We ran r²SCAN on Ba on In's site in ZnInGaO4 (space group R3m) and found that its Bader charge of the Ba atom in charge state -1 is 1.51 e.

When a Ba dopant on a Ti site in anatase TiO$_2$ (space group I4$_1$/amd, #141) is calculated with r²SCAN, the Bader charge of the Ba atom in charge state 0 is 1.58 e and the Bader charge of the Ba atom in charge state -2 is 1.54 e.

When Ba on Ga's site in wurtzite GaN (space group P63mc) is calculated with r²SCAN, the Bader charge of the Ba atom in charge state 0 is 1.35 e and the Bader charge of the Ba atom in charge state -1 is 1.29 e.